r2SCAN+rVV10 gives Bi₃SeBr₇ in P3m1, No. 156 a cell volume per atom of 33.9 Å3/atom.

r2SCAN+rVV10 predicts that NaSr₂InI₆ in R3, No. 146 has a cell volume per atom of 43.8 Å3/atom.

DFT-r2SCAN gives NiPd₂Zn₃ in P3̄m1, No. 164 a cell volume per atom of 13.2 Å3/atom.

r2SCAN+rVV10 predicts that ScH₂Cl₃ in P6₃/mmc, No. 194 has a cell volume per atom of 22.4 Å3/atom.

DFT-r2SCAN gives Er₃Ni₁₉B₁₀ in C2/m, No. 12 a cell volume per atom of 10.0 Å3/atom.

DFT-r2SCAN gives LaYIrPd in F4̄3m, No. 216 a cell volume per atom of 22.2 Å3/atom.

DFT-r2SCAN gives Rb₂K₃NaF₆ in C2/m, No. 12 a cell volume per atom of 18.9 Å3/atom.

r2SCAN+rVV10 predicts that Sr₂HfTe₄ in Pbam, No. 55 has a cell volume per atom of 34.6 Å3/atom.

DFT-r2SCAN predicts that Hf₂FeRu in P4/mmm, No. 123 has a cell volume per atom of 16.2 Å3/atom.

r2SCAN+rVV10 predicts that C36H20N10O10Pb2 in P-1 has a cell volume per atom of 10.2 Å3/atom.

r2SCAN+U gives TlFe(PO4)2 in I-4m2 a cell volume per atom of 10.9 Å3/atom.

DFT-r2SCAN gives Rh₃In₃Sn in R3̄m, No. 166 a cell volume per atom of 18.5 Å3/atom.